DD-r²SCANH predicts that Na3Ba3Sb2Bi (P-62m) (sheared by +3.6% between the [11-20] and [0001] axes) has a calculated smallest direct gap of 1.494 eV. r2SCAN meta-GGA gives Hf3V3GeSi2 (P-62m) a transverse speed of sound in a polycrystal of 3.345 km/s and an elastic Debye temperature of 433.8 K. r2SCAN meta-GGA predicts that CeCo3B2 (P6/mmm) (ε_biax = +3% in the (0001) plane) has a lattice constant a of 5.171 Å, a lattice constant c of 2.878 Å, a density of 8.434 g/cm³, a mean distance to the nearest neighbour of 2.208 Å, a shortest distance from B to its first shell of neighbours of 2.073 Å and a longest distance from B to its first shell of neighbours of 2.073 Å. Measurements on unstrained CeCo3B2 (P6/mmm) find a = 5.057 Å (298 K). r2SCAN meta-GGA predicts that AgSn2InTe4 (P2/m) (ε_biax = -1.5% in the (100) plane) has a longest distance from In to its first shell of neighbours of 3.062 Å and a strain normal to the (100) plane of 1.785 %. r2SCAN meta-GGA predicts that In2AlP2As (P3m1) (ε_biax = +1.6% in the (0001) plane, all other strains zero) has a mean electron effective mass of 0.09 m_e. HSE06+D3 gives carbon diselenide (P42/mnm) (optimized under 2 GPa with P41212 as input) a volume of 26.7 Å³/atom. GGA-PBEsol predicts that Ti5Fe4Ir (P4/mmm) has a density of states within about 0.2 eV of the Fermi level of 0.624 states/eV per atom, a spin polarisation near the Fermi level of 38.55 %, a shear modulus (Hill average) of 87.46 GPa, a Young's modulus (Hill average) of 230.9 GPa, an elastic constant C11 of 360.8 GPa and an elastic constant C12 of 126.7 GPa. SevenNet-l3i5 (machine-learned potential) gives Ba3Ga4Pb2 (C2/m) a formation energy of -0.48 eV/atom.